Ti₇TaC₈ (Fm3̄m, No. 225) by DFT (r2SCAN) -> mean atomic volume 10 Å^3/atom